First-principles data

1. Co(CO)₄* → Co(CO)₃* + CO* on the Co/Si-terminated CoSi(100) surface with 20.5 preadsorbed Co atoms/nm², lateral cell area: 1.17 nm²: harmonic transition-state theory on optB88-vdW//rev-vdW-DF2 (remark: the same calculation in rev-vdW-DF2 missed its lab check on clean surfaces' barriers; an adsorbed state may be short-lived; it may split as it lands; may be too fast, as any rise to the separated fragments isn't counted) base-10 logarithm of the forward reaction rate constant in s⁻¹ at 200 °C 12.5, base-10 logarithm of the forward reaction rate constant in s⁻¹ at 300 °C 12.5, base-10 logarithm of the forward reaction rate constant in s⁻¹ at 400 °C 12.6
2. CCCHCHO* + O* → CCCHCO* + OH* on Rh(100): harmonic transition-state theory on r2SCAN+rVV10//rev-vdW-DF2 (remark: the same calculation in rev-vdW-DF2 missed its lab check on barriers) log10 of the forward rate constant in s⁻¹ at 200 °C, per site at unit coverages -3.2, log10 of the forward rate constant in s⁻¹ at 300 °C, per site at unit coverages -0.4, log10 of the forward rate constant in s⁻¹ at 400 °C, per site at unit coverages 1.5, common logarithm of the rate constant of the back reaction in s⁻¹ per site, at 300 °C and unit coverages -1.1
3. dissociation of adsorbed CH₃CH(CH₃)NCHCHNC(CH₃)CH₃ into adsorbed CH₃C(CH₃)NCHCH and CH₃CH(CH₃)N on the Al-terminated Ni₂Al₃(101̄1) surface: harmonic transition-state theory on optB88-vdW//rev-vdW-DF2 (remark: the same calculation in rev-vdW-DF2 missed its lab check on barriers) base-10 logarithm of the forward reaction rate constant in s⁻¹ at 200 °C 2.2, base-10 logarithm of the forward reaction rate constant in s⁻¹ at 300 °C 4.1, base-10 logarithm of the forward reaction rate constant in s⁻¹ at 400 °C 5.5, common logarithm of the rate constant of the back reaction in s⁻¹ per site, at 300 °C and unit coverages -1.6
4. dissociation of adsorbed CH₃CH(CH₃)O into adsorbed CH₃CH(CH₂)O and H on the Si/Ti-terminated Ti₅Si₃(0001) surface: harmonic transition-state theory on rev-vdW-DF2 (remark: this method missed its lab check on barriers; the program warned about an electronic state; further bonds break past the saddle) base-10 logarithm of the forward reaction rate constant in s⁻¹ at 200 °C 3.1, base-10 logarithm of the forward reaction rate constant in s⁻¹ at 300 °C 4.7, base-10 logarithm of the forward reaction rate constant in s⁻¹ at 400 °C 5.8, common logarithm of the rate constant of the back reaction in s⁻¹ per site, at 300 °C and unit coverages -0.9